DFT results

Crystal & Space group & System & Method & Remark & Result \\
\hline
VPt$_2$S$_4$Te$_2$ & P$\bar{1}$ & neutral Te$_{V}$, 36-atom cell & HISS & - & cell spin magnetic moment 5.399 μB; maximum atom-resolved spin moment 2.026 μB \\
Ag7AuCuSn2 & Cm & - & r²SCAN & - & mass per unit volume 10.61 g/cm3; average nearest-neighbour interatomic distance 2.871 angstrom; lattice constant a 14.88 angstrom; b-axis lattice constant 4.157 angstrom; unit cell dimension c 6.634 angstrom; β (conventional cell) 107.0 degrees \\
Ca$_2$IrNiO$_6$ & C2/m & Pt$_{Ir}$, 1 in 4 & r2SCAN+rVV10 & - & cell spin magnetic moment 15 μB; maximum atom-resolved spin moment 1.745 μB \\
Mg$_4$Au$_3$Ga & P4/mmm & - & rMS-RPBEl & - & DOS near E$_F$ (about ±0.4 eV) 0.301 states/eV per atom \\
In$_6$Ga$_2$Te$_3$Se$_3$S$_2$ & Cm & - & MACE-MPA-0+D3(BJ) (machine-learned potential) & - & bulk modulus K 26 GPa \\
(110)-oriented RuFe$_2$Al$_3$ surface & P4/mmm & 6.2 Å film & PBEsol & - & average nearest-neighbour interatomic distance 2.474 angstrom; slab thickness between the outermost nuclei 4.355 angstrom; closest atom–atom distance 2.405 angstrom \\
Y$_2$Au$_2$Si$_3$ & P2$_1$/m & neutral V$_{Si}$ (3-fold site), 28-atom cell, from the pure elements & vdW-DF2 & doubtful: it includes the strain energy of another functional's geometry & energy of formation -0.29 eV \\
Fe$_2$Al$_3$ & I4/mmm & - & r²SCAN & - & heat of formation -0.21 eV per atom \\
CaNi2Zn3 & P6/mmm & Cu substituting for Ni, 1 in 12 & LDA & - & DOS near E$_F$ (about ±0.4 eV) 0.472 states/eV per atom \\
HfPd$_6$Zn$_5$ & Cmmm & - & r2SCAN+SOC & doubtful: it includes the strain energy of another functional's geometry & heat of formation -0.62 eV per atom \\
(001)-oriented Ta$_2$Mn surface & I4/mmm & 19.3 Å film & MS-B86bl & - & workfunction 4.26 eV \\
Ti$_4$CrAlC$_2$ & P$\bar{6}$m2 & - & r²SCAN & - & lowest zone-centre optic mode frequency (negative when imaginary) 85.36 cm^-1 \\
Sc2AsSb & P4/mmm & Bi substituting for As, 1 in 8 & PET-OMat-S (machine-learned potential) & - & substitution energy E$_{sub}$ 1.12 eV \\
keithconnite (Pd$_{20}$Te$_7$) & - & Ag$_{Pd}$ (site 3 of 4), 1 in 20 & vdW-DF-cx & doubtful: it includes the strain energy of another functional's geometry & substitution energy E$_{sub}$ 0.25 eV \\
Ca4Sn3GeN8 & R-3m & neutral N vacancy (next to 3 Ca and 3 Sn), 32-atom cell & PBEsol & doubtful & cell spin magnetic moment 0.218 μB; maximum atom-resolved spin moment 0.014 μB \\
(001)-oriented Ta$_3$WMo$_8$ surface & Immm & 9.5 Å film & r²SCAN & - & calculated energy band gap 0.00 eV \\
Zr$_3$TaCr$_8$ & Cm & - & HSE06 & - & DOS near E$_F$ (about ±0.4 eV) 0.420 states/eV per atom \\
Rb$_2$Mo$_3$As$_3$ & P$\bar{6}$m2 & Cs$_{Rb}$ (site 1 of 2), 1 in 8 & LDA & doubtful: it includes the strain energy of another functional's geometry & substitution energy E$_{sub}$ -0.12 eV \\
Ir$_2$Pt & I4/mmm & - & HSE06 & doubtful: it includes the strain energy of another functional's geometry & heat of formation 0.05 eV per atom \\
BaAu2BiSb & P4/nmm & (100) surface, 9.9 Å film & HSE06 & - & calculated energy band gap 0.00 eV \\
In$_5$GaAs$_2$Sb$_4$ & Cm & - & r²SCAN & - & lattice constant a 19.46 angstrom; b-axis lattice constant 4.490 angstrom; unit cell dimension c 8.983 angstrom; mass per unit volume 5.569 g/cm3; average nearest-neighbour interatomic distance 2.675 angstrom; β (conventional cell) 103.3 degrees \\
C15 NbCo$_2$ & - & - & rSCAN & - & DOS near E$_F$ (about ±0.4 eV) 1.450 states/eV per atom \\
PdRuF6 & R-3 & (10-10) surface, 7.2 Å film & HSE06 & - & maximum atom-resolved spin moment 1.841 μB \\
InGa$_4$Te$_7$ & Pmn2$_1$ & neutral V$_{Te}$ (site 3 of 4), 24-atom cell, from the pure elements & PBEsol & doubtful & energy of formation 1.01 eV \\
wurtzite GaN & P63mc & Au substituting for Ga, 25% Au & r²SCAN & - & calculated electronic gap between occupied and empty levels 0.000 eV \\
PdPtCo$_2$Ge$_2$ & P4mm & Al$_{Ge}$ (next to 4 Co, 1 Pd and 4 Pt), 1 in 8 & PBEsol & - & DOS near E$_F$ (about ±0.4 eV) 0.969 states/eV per atom; spin polarization near E$_F$ -43.03 %; cell spin magnetic moment 4.597 μB; maximum atom-resolved spin moment 0.778 μB \\
HfZr$_3$Ta$_2$W$_2$Si$_4$ & Pm & - & BLYP & doubtful: it includes the strain energy of another functional's geometry & formation energy referenced to the Pmn21 phases of Hf$_2$TaWSi$_2$ and Zr$_2$TaWSi$_2$ 0.191 meV per atom \\
In$_4$Ga$_2$P$_5$As & Pm & - & GW (G0W0 from r2SCAN) & - & calculated largest gap near E$_F$ 1.328 eV; calculated electronic gap between occupied and empty levels 1.328 eV \\
Nb$_2$MoSiGe & Pmc2$_1$ & - & r²SCAN & - & mass per unit volume 8.053 g/cm3; average nearest-neighbour interatomic distance 2.547 angstrom; lattice constant a 3.565 angstrom; b-axis lattice constant 6.658 angstrom; unit cell dimension c 6.646 angstrom; average distance d$_{avg}$ from Si to the 9 nearest atoms 2.605 angstrom \\
HfPtPd$_2$ & I4/mmm & - & r²SCAN & - & lattice constant a 3.974 angstrom; unit cell dimension c 8.108 angstrom; mass per unit volume 15.21 g/cm3; average nearest-neighbour interatomic distance 2.810 angstrom; closest atom–atom distance 2.810 angstrom \\
(001)-oriented YScIr surface & Pnma & 12.8 Å film & vdW-DF3-opt2 & - & workfunction 3.28 eV \\
Sr$_4$TeSeH$_4$ & P2/m & - & HSE06 & doubtful & hole effective mass (harmonic mean over directions) 0.737 mₑ \\